Calculated properties

Calculations on Y₃TaO₇ [Cmmm] with PBE (remark: doubtful) yield an effective mass of electrons of 0.87 m₀.